First-principles data

OH-terminated m-HfO2(001) (7.6 bridging OH nm⁻²), surface O atom (bonded to H and 2 Hf, and to Al of the adsorbate; 0.1 Å above the adsorbate-free surface's top heavy atom) beside the adsorbed product of the step O-H* + AlCl3 → O-AlCl2* + HCl, surface coverage 0.95 nm⁻²; r²SCAN ΔSCF on r²SCAN+rVV10 geometries (remark: its lab check passed, but had no case like this; the product may have lower forms); core-level O 1s binding energy (from the vacuum level of the adsorbate-free surface, calibrated to one measured line) 537.42 eV; core-level O 1s binding-energy shift (relative to the substrate's own line) 2.12 eV; initial-state part of the O 1s shift (relative to the substrate's own line) 0.92 eV; final-state (screening) part of the O 1s shift (relative to the substrate's own line) 1.20 eV
OH-terminated m-ZrO2(-111) (4.5 bridging OH nm⁻²), surface O atom (bonded to 3 Zr, and to Ti of the adsorbate; 0.7 Å below the adsorbate-free surface's top heavy atom) beside intact adsorbed TiCl4, surface coverage 0.75 nm⁻²; PBEsol ΔSCF on r²SCAN+rVV10 geometries (remark: its lab check passed, but had no case like this; a bond of the surface opens); core-level O 1s binding energy (from the vacuum level of the adsorbate-free surface, calibrated to one measured line) 535.12 eV; core-level O 1s binding-energy shift (relative to the substrate's own line) 0.29 eV
α-cristobalite SiO2(101) with 4.9 Q³ silanols/nm², O atom (in ClCrO2; bonded to Cr; accepting an H bond from O; one of 2 alike) of the adsorbed product of the step O-H* + CrO2Cl2 → O-CrO2Cl* + HCl, surface coverage 0.61 nm⁻²; HSE06 ΔSCF on r²SCAN+rVV10 geometries (remark: its lab check passed, but had no case like this; the product may have lower forms; less sure, as electrons probably drifted into a level that the hole pulls down); core-level O 1s binding energy (from the vacuum level of the adsorbate-free surface, calibrated to one measured line) 538.02 eV; core-level O 1s binding-energy shift (relative to the substrate's own line) 0.07 eV
Al2O3(0001) (α phase, clean surface), surface O atom (bonded to Al, and to W of the adsorbate; 1.4 Å above the adsorbate-free surface's top heavy atom) beside reacted WOCl4 (split into Cl2OW (on Al and O) and 2 × Cl (on Al)), surface coverage 0.73 nm⁻²; HSE06 ΔSCF on r²SCAN+rVV10 geometries (remark: its lab check passed, but had no case like this; other products may be lower; less sure, as electrons probably drifted into a level that the hole pulls down); core-level O 1s binding energy (from the vacuum level of the adsorbate-free surface, calibrated to one measured line) 536.46 eV; core-level O 1s binding-energy shift (relative to the substrate's own line) 1.23 eV
a-Ta2O5 functionalized with OH at 4.7 groups/nm², surface O atom (bonded to H and Ta, and to Zr of the adsorbate; donating an H bond to O; 1.1 Å below the adsorbate-free surface's top heavy atom) beside the adsorbed product of the step O-Zr(NMe2)3* + H2O → O-Zr(NMe2)2(OH)* + HNMe2 (earlier: Zr(NMe2)4 binds at O-H and loses NMe2 as HNMe2), surface coverage 0.79 nm⁻²; PBEsol ΔSCF on r²SCAN+rVV10 geometries (remark: its lab check passed, but had no case like this; one small patch, and a learned potential made the glass; the surface is metastable, as it has a lower form; one NMe2 had taken a further hydrogen beforehand, which the equation doesn't show; the product may have lower forms); core-level O 1s binding energy (from the vacuum level of the adsorbate-free surface, calibrated to one measured line) 536.32 eV; core-level O 1s binding-energy shift (relative to the substrate's own line) 0.98 eV
fluorinated wurtzite ZnO(10-10) (F coverage 11.9 nm⁻²), surface O atom (bonded to 2 Zn, and to Mo of the adsorbate; 1.8 Å below the adsorbate-free surface's top heavy atom) beside intact adsorbed MoO2Cl2, surface coverage 0.75 nm⁻²; r²SCAN ΔSCF on r²SCAN+rVV10 geometries (remark: its lab check passed, but had no case like this; the surface is metastable, as it has a lower form; partly dissociated, with a bond stretched by over 18%; at best metastable, as a reacted form is lower; a bond of the surface opens); core-level O 1s binding energy (from the vacuum level of the adsorbate-free surface, calibrated to one measured line) 537.43 eV; core-level O 1s binding-energy shift (relative to the substrate's own line) 0.26 eV; initial-state part of the O 1s shift (relative to the substrate's own line) 0.19 eV; final-state (screening) part of the O 1s shift (relative to the substrate's own line) 0.07 eV
Si(111), with one CH3 on each top Si atom, O atom (in HO2Ru; bonded to Ru, and to 2 Si of the surface) of reacted RuO4 (split into HORu (with H from the slab, on C) and 3 × O (on Si)), coverage 0.87 per nm²; r²SCAN ΔSCF on r²SCAN+rVV10 geometries (remark: its lab check passed, but had no case like this; other products may be lower); core-level O 1s binding energy (from the vacuum level of the adsorbate-free surface, calibrated to one measured line) 535.84 eV
pristine copper (100) substrate, O atom (bonded to 4 Cu of the surface) of reacted N2O (split into N2 (on Cu) and O (on Cu)), surface coverage 0.99 nm⁻²; r²SCAN ΔSCF on r²SCAN+rVV10 geometries (remark: other products may be lower); core-level O 1s binding energy (from the Fermi level, calibrated to one measured line) 529.26 eV
a-InGaZnO4 functionalized with OH at 6.9 groups/nm², surface O atom (bonded to In and Zn, and to B of the adsorbate; 0.5 Å below the adsorbate-free surface's top heavy atom) beside the adsorbed product of the step O-H* + O-BCl2* → (O)2BCl* + HCl (earlier: BCl3 binds at O-H and loses Cl as HCl), surface coverage 0.86 nm⁻²; HSE06 ΔSCF on r²SCAN+rVV10 geometries (remark: its lab check passed, but had no case like this; one small patch, and a learned potential made the glass; the surface is metastable, as it has a lower form; the product may have lower forms); core-level O 1s binding energy (from the vacuum level of the adsorbate-free surface, calibrated to one measured line) 535.62 eV; core-level O 1s binding-energy shift (relative to the substrate's own line) 1.09 eV
hydroxylated β-Ga2O3(010), with 5.8 terminal OH and 5.8 bridging OH per nm², O atom (in C2H6GaO3; bonded to O and C) of the adsorbed product of the step O-GaMe2* + O3 → O-GaMe(OOOMe)* (earlier: GaMe3 binds at O-H and loses Me as CH4), coverage 0.73 per nm²; PBEsol ΔSCF on r²SCAN+rVV10 geometries (remark: its lab check passed, but had no case like this; the product may have lower forms; less sure, as electrons probably drifted into a level that the hole pulls down); core-level O 1s binding energy (from the vacuum level of the adsorbate-free surface, calibrated to one measured line) 538.82 eV; core-level O 1s binding-energy shift (relative to the substrate's own line) 3.05 eV
bare (110) face of GaAs, O atom (bonded to C and Si; one of 2 alike) of intact adsorbed Si(OEt)4, surface coverage 0.74 nm⁻²; HSE06 ΔSCF on r²SCAN+rVV10 geometries (remark: its lab check passed, but had no case like this); core-level O 1s binding energy (from the vacuum level of the adsorbate-free surface, calibrated to one measured line) 537.81 eV
hydroxylated rutile SnO2(110) with 4.7 terminal and 4.7 bridging OH per nm², surface O atom (bonded to Sn, and to Si of the adsorbate; accepting an H bond from O; level with the adsorbate-free surface's top heavy atom) beside the adsorbed product of the step O-H* + SiH3(NiPr2) → O-SiH3* + HNiPr2, surface coverage 0.78 nm⁻²; HSE06 ΔSCF on r²SCAN+rVV10 geometries (remark: its lab check passed, but had no case like this; the product may have lower forms); core-level O 1s binding energy (from the vacuum level of the adsorbate-free surface, calibrated to one measured line) 536.06 eV; core-level O 1s binding-energy shift (relative to the substrate's own line) 0.03 eV
bare Cu2O(111), surface O atom (bonded to 3 Cu, and to Al of the adsorbate; 0.4 Å below the adsorbate-free surface's top heavy atom) beside reacted AlEt3 (split into C4H10Al (on Cu and O) and C2H5O (with O from the slab, with no bond to the surface)), coverage 0.81 per nm²; HSE06 ΔSCF on r²SCAN+rVV10 geometries (remark: its lab check passed, but had no case like this; another termination may be more stable; the surface is metastable, as it has a lower form; other products may be lower); core-level O 1s binding energy (from the vacuum level of the adsorbate-free surface, calibrated to one measured line) 536.15 eV; core-level O 1s binding-energy shift (relative to the substrate's own line) 0.48 eV
NH2/H-terminated GaN(10-10) (one NH2 on each top-layer Ga, one H on each top-layer N), O atom (bonded to Mo; accepting an H bond from N; one of 2 alike) of intact adsorbed MoO2Cl2, surface coverage 1.01 nm⁻²; PBEsol ΔSCF on r²SCAN+rVV10 geometries (remark: its lab check passed, but had no case like this; less sure, as electrons probably drifted into a level that the hole pulls down); core-level O 1s binding energy (from the vacuum level of the adsorbate-free surface, calibrated to one measured line) 534.83 eV
hydroxylated anatase TiO2(001) surface (4.7 terminal OH/nm²), surface O atom (bonded to Ti, and to Si of the adsorbate; 0.4 Å above the adsorbate-free surface's top heavy atom) beside reacted SiH2I2 (split into H2ISi (on O) and I (on Ti)), surface coverage 0.78 nm⁻²; HSE06 ΔSCF on r²SCAN+rVV10 geometries (remark: its lab check passed, but had no case like this; the real surface's full reconstruction is left out; other products may be lower); core-level O 1s binding energy (from the vacuum level of the adsorbate-free surface, calibrated to one measured line) 536.08 eV; core-level O 1s binding-energy shift (relative to the substrate's own line) 0.33 eV